Computed values

| Formula | Case | Method | Remark | Result |
|---|---|---|---|---|
| ferroelectric orthorhombic ZrO₂ | Na(Zr) center | HSE | the host's gap may be too narrow | transition level above valence band (0/-1) 1.08 eV; transition level below conduction band (0/-1) 4.45 eV; transition level above valence band (-1/-3) 1.52 eV; transition level below conduction band (-1/-3) 4.01 eV |
| the aqueous cleavage of the Ge-O bond of GeCl(OH)2-OGeH3 (a cluster model of GeO2) by H2O2 (keeping its O-O bond) | 3 further explicit waters, etchant at 1 mol/L, associative path | PBE0-D3(BJ)/SMD//B3LYP-D4 | this method missed its lab check | Gibbs energy barrier at 25 °C (largest rise from the reactants or any minimum reached first) 51.8 kJ/mol; log10 of the Eyring rate per bond in s⁻¹ (25 °C, 1 mol/L of etchant) 3.7 |
| Si(100)-(2×1), with one H on each dimer atom | etch step (*Si)SiBr3 + HBr(g) → *SiH + SiBr4(g) (HBr breaking the last Si-Si back bond; once the site has reacted with 2 HBr), 1.18 nm² cell | r2SCAN+rVV10 | - | change in the cell's outward dipole (at the transition state, from the surface before the step) -0.07 e Å; Hirshfeld charge of the reacting Br atom (at the transition state) -0.04 e; Hirshfeld charge of the reacting H atom (at the transition state) -0.02 e |
| the reaction Al(Cp)* → Al* + (Cp)* on Al-terminated θ-CuAl2(001) | - | r2SCAN+rVV10//rev-vdW-DF2 | the same calculation in rev-vdW-DF2 missed its lab check; no saddle was found on the path | energy of the proposed path's top above the adsorbed reactant 0.68 eV; energy of the proposed path's top relative to the gas-phase reactant -0.87 eV |
| reaction of the F⁻ anion with the silicon nitride model compound Si(OH)₃-NH₂ to break the Si–N bond under aqueous conditions | no further explicit waters, etchant at 1 mol/L, associative path | DLPNO-CCSD(T)/CBS//B3LYP-D4 plus ωB97M-V/SMD solvation | this method missed its lab check; the change with temperature is unreliable; with so few waters the separated reactants lie too high, so the etchant seems too reactive; ωB97M-V's Si-N barriers are far below those from measured etch rates | log10 of the Eyring rate per bond in s⁻¹ (80 °C, 1 mol/L of etchant) 4.3 |
| amorphous TiO2 with 4.1 OH per nm² | reaction [C4H9O3P]H* + MoCl5 → [C4H9O3P]MoCl4* + HCl at a full inhibitor layer of butylphosphonic acid (bound by BuPO3H2 + OH* → PC4H10O3* + H2O; 3.4 per nm²), 1.46 nm² cell | r2SCAN+rVV10 | not checked against measurements; one patch of a glass that a learned potential made | reaction energy (from the separated reactants to the separated products) 0.32 eV |
| substrate-free Hf₀.₅Zr₀.₅O₂ film 3 cation layers thick, cut parallel to the (101) plane of the tetragonal P42/nmc crystal | indexed on a 3.6 × 3.6 × 5.2 Å cell, Hf and Zr in alternate planes, with 4 H2O taken up on each face per 45 Å² cell | LDA on r2SCAN+rVV10 geometries | not checked against measurements | energy of the crystal that it was cut from relative to the bulk monoclinic (P21/c) phase 84.7 meV per cation |
| P-4m2 phase of Si₃Ge in which aluminum substitutes for 4.17% of the silicon atoms (1.5×10²¹ dopants per cm³) | ordered alloy, periodic array of neutral dopants, site beside 2 Si and 2 Ge, at the undoped r2SCAN lattice, site symmetry mm2, no spin-orbit coupling | TASK on r2SCAN geometries | not checked against measurements; another form is close in energy, and other methods may prefer it | Fermi level below the valence band edge (undoped host with as many holes in jellium) 0.478 eV |